First-principles data

Compound, Space group, Theory, Remark, "Energy of mixing ΔE_mix (reference states: NaBr and NaCl, both in space group Fm-3m) [meV atom⁻¹]"
Na4Br3Cl, Pm-3m, DFT-HSE06, doubtful: it includes the strain energy of another functional's geometry, 8.249